According to MACE-MPA-0 (machine-learned potential), a (110)-oriented surface of Y5SbBi4 [#87] (film thickness 13.9 Å) has a surface energy of 0.7 J/m2.
At the PET-OMat-S (machine-learned potential) level, a (100)-oriented surface of Pt6Ni5Al [#12] (film thickness 6.5 Å) shows a surface energy of 1.6 J/m2.
At the DFT (LDA) level, a (110)-oriented surface of Ca2Zn3Ge [#26] (film thickness 7.6 Å) (remark: doubtful: it includes the strain energy of another functional's geometry) shows a surface energy of 1.6 J/m2.
According to SevenNet-l3i5 (machine-learned potential), a (0001)-oriented surface of AgCu8 [#148] (film thickness 12.5 Å) has a surface energy of 1.4 J/m2.
At the DFT-HSE06 level, a (11-20)-oriented surface of NiCuAl2 [#160] (film thickness 5.5 Å) (remark: doubtful: it includes the strain energy of another functional's geometry) shows a surface energy of 1.3 J/m2.
At the PET-OMat-S (machine-learned potential) level, a (001)-oriented surface of Pd3Ag2Sn [#10] (film thickness 13.9 Å) shows a surface energy of 0.9 J/m2.
According to DFT-HSE06, a (100)-oriented surface of FePtCu [#44] (film thickness 6.7 Å) (remark: doubtful: it includes the strain energy of another functional's geometry) has a surface energy of 1.8 J/m2.
According to DFT-r2SCAN, the (111) surface of Ba2Sr6Au [Fm-3m] (14.1 Å film) has a surface energy of 0.3 J/m2.